Calculated properties

Within PBEsol with the coupling to phonons, Sr$_{2}$Hg (I4/mmm, #139) is found to have a γ of 6.39 mJ/(mol K²).
Within r2SCAN, PtCdGe (F-43m, #216) is found to have a volume per atom of 19.8 Å^3/atom.